crystal & space group & system & functional & remark & result \\
\hline
antipolar orthorhombic Pbca HfO$_{2}$ with cation fractions of 6.25% strontium and 12.5% tantalum & - & stress-free, one quasi-random Hf26Ta4Sr2O64 cell & HSE06 on r2SCAN+rVV10 geometries & not checked against measurements & theoretical E$_{g}$ (counting any defect levels) 4.56 eV \\
Al$_{2}$O$_{3}$(0001) (α phase) with a hydroxylated surface of 5.1 terminal and 5.1 bridging OH per square nanometre & - & etch step *Al + *OH + HBr(g) → *Al-Br + H2O(g) (HBr turning OH into H2O), 1.37 nm² cell & r2SCAN+rVV10 & not checked against measurements; a barrierless path may exist; a higher saddle may lie on the way; other bonds change too; the saddle covers only a later part of the step; the saddle covers only part of the step & reverse activation energy relative to the adsorbed products 0.14 eV \\
amorphous ternary oxide containing gallium and zinc in a mole ratio of 1 to 2 & - & O atom (bonded to 1 Ga and 3 Zn; 3.45 Å from the defect) at interstitial H (charge -1; as H on metal; nearest metals Zn at 1.6 Å, Zn at 1.6 Å, Ga at 3.0 Å, Zn at 3.5 Å and Zn at 3.6 Å) & DFT (r2SCAN) & such values missed their lab check; a learned potential made the glass; usually not the lowest form at this charge; includes a lasting rearrangement of the glass & electric quadrupole coupling constant C_Q of the O-17 nucleus -2.52 MHz; EFG asymmetry parameter η 0.44 \\
a-InGaZnO (In:Ga:Zn = 3:1:1) & - & In atom (neighbours O at 2.13, 2.13, 2.16, 2.20 and 2.31 Å; H at 2.02 Å; nearest metal Ga at 3.02 Å; 2.02 Å from the defect) at an O vacancy holding one H (charge -1; as H on metal; the missing O was bonded to 4 In; nearest metals In at 2.2 Å, In at 2.3 Å, In at 2.5 Å, In at 2.6 Å and Ga at 3.5 Å) & r2SCAN ΔSCF & not checked against measurements; a learned potential made the glass; it may ionize in a larger cell; metals trap two of the electrons, and in HSE06 such forms are almost never as stable as charge +1; without the cell's charged background, about 0.2 eV higher per unit of positive charge & In 3d core-level binding energy shift relative to the In average in the defect-free film 0.30 eV \\
isolated W atom on defective free-standing ML 1T-HfS$_{2}$ (one V_S, upper S sublayer) & - & - & HSE06+rVV10 on r2SCAN+rVV10 geometries & not checked against measurements; assumes that the spin changes freely & trans-sheet penetration energy barrier measured from the deepest adsorption or binding site 2.52 eV \\
bare tetragonal W2N(001), of the β-Mo2N type & - & etch step HCl(g) → Cl (on 1 W) + H (on 1 W) (HCl splitting its H-Cl bond, starting over W and N), 1.46 nm² cell & RPBE//r2SCAN+rVV10 & not checked against measurements; its electronic state is in doubt; the surface is metastable, as it has a lower form & reaction energy ΔE$_{r}$ from the isolated reactants to the product -1.98 eV \\
W-doped 2H-MoSe$_{2}$ (P63/mmc) with 4.17% of Mo sites substituted (6.7×10²⁰ cm⁻³) & - & bulk layered crystal, periodic array of neutral dopants, at the undoped r2SCAN+rVV10 lattice, no spin-orbit coupling & r2SCAN on r2SCAN+rVV10 geometries & not checked against measurements & energy shift of the top of the valence band on doping, with the cores of the host atoms lined up 0.001 eV; retained spectral weight at the valence band maximum (VBM) 100 %; percentage contribution of tungsten to the valence band maximum (VBM) 2.2 %; CBM energy of the doped crystal relative to the pristine CBM, after alignment at the host cores 0.006 eV; Bloch spectral weight of the CB edge 99 %; W character at the bottom of the conduction band 1.1 % \\
C & Fd-3m & Al on C's site next to a vacancy of C, charge -2, spin 1/2, about C2h symmetry, nucleus: C with 4 C at 1.54 to 1.55 Å, 2.47 Å from the atom with the most spin, mean of 4 alike & hybrid DFT (HSE06) & - & principal ¹³C hyperfine coupling constant of smallest magnitude 6.47 MHz; ¹³C hyperfine principal value A$_{2}$ (intermediate in magnitude) 6.55 MHz; principal ¹³C hyperfine coupling constant of largest magnitude 11.1 MHz; part of the ¹³C hyperfine constant a$_{iso}$ due to core-electron spin polarization -1.48 MHz \\
α-quartz SiO2(10-10) with 7.6 vicinal silanols per nm², after replacing 7.6 OH per nm² by Cl & - & removal of one surface atom as SiCl4(g), 1.31 nm² cell & RPBE//r2SCAN+rVV10 & not checked against measurements; an upper bound & minimum removal energy over the sites sampled, any ligands coming from the surface 1.46 eV \\
first transition state in the aqueous oxidation of the Si-Si bond of SiF2-Si on an edge of a ten-atom cage cut from silicon and capped with H, as on a (100) face (a cluster model of silicon) by H2SO5 & - & 3 further explicit waters, etchant at 1 mol/L, its parts already together, multistep oxidation; at this point: Si-O forms and H transfer & ωB97M-V/SMD//B3LYP-D4 & - & Wiberg bond order between the central Si and the leaving Si 0.91; IAO charge on the central Si atom 1.16 e; leaving Si atom charge (IAO) -0.02 e; Wiberg index for the partially formed Si-O bond 0.36 \\
iridium (111) surface, bare before adsorption, with 3.9 × 10¹⁴ O atoms/cm² adsorbed & - & 0.76 nm² cell & r2SCAN+rVV10 & - & mean net atomic charge (Bader) before modification, surface Ir that gains 1 added O neighbors -0.07 e; final-state mean Bader charge of surface iridium bonded to 1 added O 0.22 e; average backbond length to Ir before the modification for surface Ir bound to 1 of the added O (intact backbonds only) 2.699 Å; mean bond distance from surface Ir carrying 1 added O to its back-bonded Ir neighbours, intact bonds, after modification 2.714 Å \\
V_Si–3H near the a-SiO$_{2}$/a-InGaZnO$_{4}$ interface & - & 1.8 Å into the amorphous SiO2 from interface 1 & HISS & one site in one model; includes a wider rearrangement of the stack; an unsure charge correction; the same calculation in HSE06 missed its lab check & Fermi level above the amorphous InGaZnO$_{4}$ VBM at which charge states +1 and -1 have equal formation energy 1.82 eV \\